Simulation summary

| Formula | Symmetry | Functional | Remark | Computed binding energy of the exciton associated with the optical gap [eV] |
|---|---|---|---|---|
| SrCaSi | Pnma | the Wannier-Mott model (on r2SCAN's masses and permittivity) | by the Wannier-Mott model | 0.01 |
| ordered CdSe0.25S0.75 | P-43m | the Wannier-Mott model (on r2SCAN's masses and permittivity) | by the Wannier-Mott model | 0.04 |
| Zn4RbP3 | P4/mmm | the Wannier-Mott model (on r2SCAN's masses and permittivity) | by the Wannier-Mott model | 0.03 |
| bixbyite indium oxide | - | the Wannier-Mott model (on r2SCAN's masses and permittivity) | by the Wannier-Mott model | 0.14 |
| Mg3TeSe2 | Cc | the Wannier-Mott model (on r2SCAN's masses and permittivity) | by the Wannier-Mott model | 0.10 |
| Cd2BeO3 | Cmc21 | the Wannier-Mott model (on r2SCAN's masses and permittivity) | by the Wannier-Mott model | 0.12 |
| perovskite calcium zirconium sulfide | - | the Wannier-Mott model (on r2SCAN's masses and permittivity) | by the Wannier-Mott model | 0.04 |
| Cd2MgS3 | Cmc21 | the Wannier-Mott model (on r2SCAN's masses and permittivity) | by the Wannier-Mott model | 0.09 |